Simulation summary

CaCuSbTe$_3$ [P2$_1$/m] by r²SCAN+rVV10 -> modulus of rigidity (G) 17.1 GPa, modulus of elasticity in tension 44.9 GPa, Poisson's ratio ν 0.31, mass per unit volume 5.81 g cm⁻³, bulk modulus −V(∂P/∂V) 39.3 GPa, universal anisotropy index A^U 2.2
C$_8$H$_{24}$F$_6$N$_7$NiP [P$\bar{1}$] by r²SCAN+rVV10 shifted to the HSE06 gap -> n(589 nm) at 9° from c 1.52, index of refraction at 589 nm along a principal axis tilted 19° from b 1.54, n (λ = 589 nm, E nearly ⊥ bc) 1.70
Al$_2$CoY [Cmcm] by r²SCAN -> wavelength of the reflectance dip 530 nm, reflectance R(λ$_{dip}$) 51 %
Na2InVBr6 [P1] by r²SCAN+U+rVV10 -> hole effective mass at 22° from [1$\bar{1}$0] 1.2 m_0, hole effective mass at 14° from [011] 3.3 m_0, hole effective mass at 15° from [11$\bar{1}$] 5.0 m_0
BrFeO$_7$Te$_3$ [P2$_1$/c] by r²SCAN+U -> magnetic moment 0.00 μ_B/atom
RhO2 [P42/mnm] by r²SCAN -> mean Bader basin volume V$_{Bader}$ of Rh 10.7 Å³, mean Bader basin volume V$_{Bader}$ of O 10.2 Å³
CoFe$_2$NNi [P4/mmm] by r²SCAN + spin-orbit coupling -> MAE/V 0.039 MJ/m³, magnetocrystalline energy 0.0042 meV per magnetic atom, spin part of the magnetisation 1.71 T
Cs$_3$K$_3$Se$_4$Te$_2$ [P$\bar{6}$2m] by r²SCAN+rVV10 -> mean Bader basin volume V$_{Bader}$ of Cs 41.0 Å³, mean Bader basin volume V$_{Bader}$ of K 24.0 Å³, mean Bader basin volume V$_{Bader}$ of Te 55.8 Å³, mean Bader basin volume V$_{Bader}$ of Se 43.2 Å³
Ba2SrRuO6 [Fm-3m] by r²SCAN -> imaginary part of the dielectric constant due to interband transitions at 3 eV 4.7, imaginary part of the dielectric constant due to interband transitions at 5 eV 0.15
Y2PtIn8 [P4/mmm] by r²SCAN -> theoretical energy band gap 0.00 eV
SSeSn [Pmn2$_1$] by r²SCAN+rVV10 -> hole effective mass along the a axis 0.33 m_0, hole effective mass along the c axis 3.0 m_0, hole effective mass along b 4.5 m_0
AgLiSe$_4$Tl$_2$ [I$\bar{4}$] by r²SCAN+rVV10 -> formation energy per atom -0.46 eV per atom
AsNi$_6$Sb [P4/mmm] by r²SCAN -> modulus of rigidity (G) 64.5 GPa, modulus of elasticity in tension 173 GPa, Poisson's ratio ν 0.34, mass per unit volume 9.54 g cm⁻³, bulk modulus −V(∂P/∂V) 176 GPa, universal anisotropy index A^U 0.08
Cl$_8$Fe$_2$Pd [C2/m] by r²SCAN+U+rVV10 -> Bader partial charge averaged over Fe sites 1.59 e, Bader partial charge averaged over Pd sites 0.73 e, Bader partial charge averaged over Cl sites -0.49 e
CCaCl2EuN2 [Cm, No. 8] by r²SCAN -> formation energy per atom -1.76 eV per atom
CdI$_8$Mn$_3$ [R$\bar{3}$m] by r²SCAN+U+rVV10 -> 4d-projected electron count per Cd site in the occupied bands 10, occupied Cd 4d band centre relative to the VBM -8.03 eV, 3d-projected electron count per Mn site in the occupied bands 5.2, occupied Mn 3d band centre relative to the VBM -3.87 eV, 5p-projected electron count per I site in the occupied bands 5.5, occupied I 5p band centre relative to the VBM -1.89 eV